O vacancy near the interface of SiO$_2$ on 4H-SiC, polar (0001)/(000-1) faces, 0.9 Å into the amorphous SiO2 from interface 1, the Si face, (0001), of 4H-SiC against SiO2, total charge 0, reaction: Si-Si + H2 → Si-H + H-Si by HISS (remark: one path at one site in one model; may include a change elsewhere in the stack; not checked against measurements) → energy barrier from the initial state to the transition state 1.60 eV, barrier height for the reverse reaction 2.77 eV, reaction energy (negative = exothermic) -1.18 eV
a Si dangling bond (backed by two O and one Si) near the interface of SiO2 on Si0.75Ge0.25(110) strained to Si, 1.4 Å into the amorphous SiO2 from interface 1, total charge 0, reaction: Si• + H2O → Si-OH + H by HSE06 hybrid DFT (remark: one path at one site in one model; the released atom ends up bonded, not free; an end point may not be fully relaxed; more than one step, with one saddle converged; the path dips below its start; not checked against measurements) → energy barrier from the initial state to the transition state 0.48 eV
Si dangling bond with mixed back-bonding (two O, one Si) near SiO$_2$-covered Si(110), 1.4 Å into the amorphous SiO2 from interface 1, total charge +1, reaction: Si-H + H on an anion → bare Si + H2 by HISS (remark: one path at one site in one model; the same calculation in HSE06 missed its lab check) → energy barrier from the initial state to the transition state 0.56 eV, barrier height for the reverse reaction 0.41 eV, reaction energy (negative = exothermic) 0.15 eV